Calculated properties

Formula  Symmetry  Case  Method  Remark  Formation enthalpy [eV]
TaNbW6  Cmmm, #65  neutral tantalum-on-niobium antisite defect, 32-atom cell, μ_i = μ_i(pure element)  vdW-DF3-opt2  doubtful: it includes the strain energy of another functional's geometry  -0.11
Cu2MnGeSe4  I-42m  neutral Li interstitial, 32-atom cell, from the pure elements  r²SCAN  -  -0.64
LaYPS  R3m, #160  neutral sulfur vacancy, 52-atom cell, μ_i = μ_i(pure element)  GGA-PBEsol  -  4.72
Nb4IrPd3Si4  Pm  neutral Pd-on-Nb antisite (site 2 of 4), 24-atom cell, from the pure elements  GGA-PBEsol  -  0.87
V13Pd3  Amm2, #38  neutral vanadium vacancy (site 4 of 7), 32-atom supercell, V-rich conditions  rev-vdW-DF2  doubtful: it includes the strain energy of another functional's geometry  2.75
Ca3Mg2Ga4  C2/m, #12  neutral gallium vacancy (3-fold site), 27-atom cell, μ_i = μ_i(pure element)  GGA-PBEsol  -  1.29
SrRh6Ge3Si  P-6m2  neutral Si interstitial, 33-atom cell, from the pure elements  HSE  doubtful: it includes the strain energy of another functional's geometry  1.87
Hf3Zr3C4N2  P-3m1, #164  neutral hafnium vacancy (next to 6 C), 36-atom cell, μ_i = μ_i(pure element)  OFR2  doubtful: it includes the strain energy of another functional's geometry  8.16
Co8Pt  I4/mmm, #139  neutral cobalt vacancy (next to 10 Co and 2 Pt), 27-atom supercell, Co-rich conditions  r²SCAN  -  1.49
InGaTe3  P1, #1  neutral gallium-on-indium antisite defect, 30-atom cell, μ_i = μ_i(pure element)  DFT-LDA  doubtful: it includes the strain energy of another functional's geometry  0.13
TaFePt14  P4/mmm, #123  neutral carbon interstitial defect, 32-atom cell, μ_i = μ_i(pure element)  PET-OMat-S (machine-learned potential)  -  1.62
Ga2Al2AsSb3  Cm, #8  neutral arsenic-on-antimony antisite defect (site 5 of 6), 48-atom cell, μ_i = μ_i(pure element)  PET-MAD-S 1.6 (machine-learned potential)  -  -0.38